Simulation summary

Compound & Space group & Method & Result \\
\hline
Cu₃LaSe₃ & R3̄, No. 148 & r2SCAN meta-GGA & average atomic basin volume of lanthanum from Bader analysis 21.3 Å3; average atomic basin volume of copper from Bader analysis 14.4 Å3; average atomic basin volume of selenium from Bader analysis 27.9 Å3 \\
CuTlSbBr₆ & C2, No. 5 & r2SCAN+U+rVV10 & average atomic basin volume of thallium from Bader analysis 32.0 Å3; average atomic basin volume of copper from Bader analysis 12.4 Å3; average atomic basin volume of antimony from Bader analysis 20.7 Å3; average atomic basin volume of bromine from Bader analysis 37.4 Å3 \\